First-principles data

formula; system; functional; remark; result
amorphous Al2O3 with 7.2 OH per nm²; reaction O-H* + CoCp2 → O-Co(C5H5)* + CpH (CoCp2 = bis(cyclopentadienyl)cobalt), 1.11 nm² cell, gas at 10 Pa; transition-state theory on optB88-vdW//r2SCAN+rVV10; "not checked against measurements; its electronic state is in doubt; one patch of a glass that a learned potential made; the slab has a lower form"; "Arrhenius activation energy of desorption of the gaseous product (250 °C) 1.19 eV; log10 of the rate constant of desorption of the gaseous product in s⁻¹ (250 °C) 7.5"
a single Rh adatom on Cu(100); unreacted with the surface; DFT-PBEsol; the same calculation in r2SCAN+rVV10 missed its lab check; binding energy against the free atom (positive if bound) 4.86 eV
the reaction CCHCC* → CHC* + C2* on Ru(10-15); -; harmonic transition-state theory on r2SCAN+rVV10//rev-vdW-DF2; the same calculation in rev-vdW-DF2 missed its lab check on barriers; "log10 of the forward rate constant in s⁻¹ (200 °C) 6.9; log10 of the forward rate constant in s⁻¹ (300 °C) 7.9; log10 of the forward rate constant in s⁻¹ (400 °C) 8.7; log10 of the backward rate constant in s⁻¹ (300 °C, per site at unit coverages) -2.6"
CH2C(CH)C(CH2)CH2 on CsCl-type RuSi(110) terminated by both Ru and Si; -; rev-vdW-DF2; -; "net Bader charge on the adsorbate -1.59 e; work function change on adsorption (one adsorbate per 0.97 nm²) -0.91 eV; highest harmonic wavenumber of the adsorbate 3097 cm-1"
InGaZnO4 (amorphous, low density, 4.75 g/cm³); O atom (bonded to 1 In, 1 Ga and 1 Zn at 1.82 to 2.10 Å) (the lower in coupling of 2 such), defect-free, quenched sample 8; DFT-r2SCAN; "such values missed their lab check; a learned potential made the glass"; "quadrupole coupling C_Q of ¹⁷O 5.43 MHz; field-gradient asymmetry η 0.20"
amorphous In-Zn mixed oxide with a molar In-to-Zn ratio of 1:3; "In atom (neighbours O at 2.10, 2.11, 2.16, 2.19 and 2.20 Å; nearest metal Zn at 2.95 Å), defect-free, quenched sample 1"; DFT-r2SCAN; "not checked against measurements; a learned potential made the glass"; initial-state In 1s binding-energy shift (relative to its element's mean in the defect-free film) 0.10 eV
aq. reaction producing CH3COOH + SiF3(OSnH3) from CH3C(O)OOH + SiF3(SnH3); undissociated molecules at 1 mol/L in pure water, no explicit solvent; DLPNO-CCSD(T)/CBS//B3LYP-D4 plus ωB97M-V/SMD solvation; checked against only a few measurements; Gibbs energy of reaction at 25 °C -489.9 kJ/mol
Si2H6 adsorbed on hydroxylated hexagonal La2O3(0001), with 10.0 OH per nm²; coverage 0.83 per nm², intact; r2SCAN+rVV10; "one of several forms of this termination; the surface is metastable, as it has a lower form"; "deformation energy of the surface 0.02 eV; deformation energy of the adsorbate 0.01 eV; interaction energy of the deformed adsorbate and surface -0.58 eV; nonlocal dispersion term of the adsorption energy -0.31 eV"